{"compound": "2H-WSe2", "space_group": "P63/mmc, no. 194", "system": "complex of an oxygen-on-selenium substitution and a phosphorus-on-selenium substitution, 2H polytype, at the measured lattice, charge 0, C1 symmetry, local vibrational mode: the 3rd highest of 7", "method": "r2SCAN meta-GGA", "isotopic shift in harmonic frequency when the defect's ¹⁶O is replaced by ¹⁸O [1/cm]": -26.5}
{"compound": "rutile GeO2", "system": "complex of an aluminum-on-germanium substitution and a nitrogen-on-oxygen substitution, charge +4, C1 symmetry, local vibrational mode: the highest of 4 found about its light atoms", "method": "r2SCAN meta-GGA", "remark": "its lab check passed, but had no case like this; the defect has a further local mode, which wasn't calculated; further local modes may be missing", "harmonic ¹⁴N → ¹⁵N isotope shift for the defect N atom [1/cm]": -21.5, "harmonic isotopic shift on replacing ¹⁶O with ¹⁸O at a site 1.26 Å from the defect's N [1/cm]": -21.3}
{"compound": "wurtzite GaN", "space_group": "P63mc", "system": "B on Ga's site next to Fe on Ga's site, charge 0, C1 symmetry, local vibrational mode: the highest of 7", "method": "r2SCAN meta-GGA", "remark": "may lie within the host's longitudinal optical band", "¹¹B→¹⁰B isotope shift of the harmonic frequency for the defect's B atom [1/cm]": 15.1}
{"compound": "MgO", "system": "carbon-on-oxygen substitution, charge +4, C3v symmetry, local vibrational mode: the 2nd highest of 2, 2-fold degenerate", "method": "r2SCAN meta-GGA", "remark": "its lab check passed, but had no case like this", "harmonic isotope shift ν(¹³C) − ν(¹²C) for substitution of the defect C atom [1/cm]": -22.0}
{"compound": "ZnO", "system": "complex of a lithium-on-zinc substitution and a silicon-on-zinc substitution, charge +1, Cs symmetry, local vibrational mode: the 8th highest of 8 found about its light atoms, in a phonon gap", "method": "r2SCAN meta-GGA", "remark": "its lab check passed, but had no case like this; further local modes may be missing", "Δω_harm (²⁸Si→³⁰Si at defect Si) [1/cm]": -0.2, "isotope shift Δω of the harmonic mode frequency for the ⁶Li defect relative to the ⁷Li defect [1/cm]": 1.4}
{"compound": "zinc-blende SiGe", "space_group": "F-43m", "system": "Sn on Ge's site next to interstitial F, an ordered alloy, charge -1, C3v symmetry, local vibrational mode: the 2nd highest of 3, in a phonon gap", "method": "r2SCAN meta-GGA", "remark": "its lab check passed, but had no case like this; may depend on the cell's size and k-points", "Δω_harm (²⁸Si→³⁰Si, one Si at 1.80 Å from defect F) [1/cm]": -3.7}
{"compound": "wurtzite AlN", "space_group": "P63mc", "system": "B on Al's site next to Be on Al's site, charge 0, C1 symmetry, local vibrational mode: the only one, in a phonon gap", "method": "r2SCAN meta-GGA", "remark": "its lab check passed, but had no case like this", "¹¹B→¹⁰B isotope shift of the harmonic frequency for the defect's B atom [1/cm]": 4.9}
{"compound": "alpha-Al2O3", "space_group": "R-3c, no. 167", "system": "complex of a carbon-on-aluminum substitution and a silicon-on-aluminum substitution, charge -1, C1 symmetry, local vibrational mode: the 4th highest of 5", "method": "r2SCAN meta-GGA", "remark": "its lab check passed, but had no case like this", "harmonic isotope shift ν(¹³C) − ν(¹²C) for substitution of the defect C atom [1/cm]": -16.4, "Δω_harm (²⁸Si→³⁰Si at defect Si) [1/cm]": -0.8}